r2SCAN meta-GGA gives Sn2Cd2PbSeTe4 (Cmmm) a density of states within about 0.4 eV of the Fermi level of 0.141 states/eV per atom.
r2SCAN meta-GGA predicts that IrCo$_8$Ni$_3$ (P3m1) has a lattice constant a of 2.526 Å and a lattice constant c of 24.18 Å.
DFT (PBEsol) predicts that a Zn substitutional on Al (ZnAl) (site 1 of 2) in Ba$_2$AlTaO$_6$ (R$\bar{3}$m) (substitution level 1/4) (remark: doubtful) has a substitution energy of 5.77 eV.
HSE06 hybrid DFT gives Mg$_2$Si (P$\bar{6}$2m) a density of states within about 0.4 eV of the Fermi level of 0.169 states/eV per atom.
HLE17 gives a neutral Mg-site vacancy (VMg) (site 2 of 2) in Mg$_2$Cd$_3$ZnTe$_6$ (Cm) (36 atoms/cell) a computed widest gap near the Fermi level of 1.864 eV and a computed gap between filled and empty levels of 0.000 eV.
PET-MAD-S 1.6 (machine-learned potential) gives the (100) surface of FrAuSe (Cmcm) (7.3 Å film) a surface energy of 0.18 J/m2.
vdW-DF3-opt2 gives Cu substituting for Ga in hexagonal InGaO3 (P63/mmc) (1 in 6) a substitution energy of 3.97 eV.
DFT (PBEsol) predicts that CdHg$_2$STe$_2$ (Cmc2$_1$) has a volume of 30.9 Å³/atom.
DFT (PBEsol) gives YRuO$_3$ (Pnma) a net magnetic moment of 0.18 μB/atom.
r2SCAN meta-GGA predicts that a neutral La-site vacancy (VLa) in Ca$_4$La (R$\bar{3}$m) (35 atoms/cell) has a mean outward shift of the defect site's first shell of neighbours of 0.087 Å and a largest shift of a host atom of 0.237 Å.
DFT (PBEsol) predicts that PbB$_2$Se$_4$(100) (I422) (7.4 Å thin film) has an ionization energy of 5.52 eV.
r2SCAN meta-GGA predicts that an Ag substitutional on Pd (AgPd) (11-fold site) in Pd$_7$SnGe$_2$ (Fmmm) (substitution level 1/21) has a lattice constant a of 5.696 Å, a lattice constant b of 5.697 Å, a lattice constant c of 20.11 Å, a mean distance from the doped site to its 2 nearest neighbours of 2.599 Å and a change in volume per atom of 0.705 %.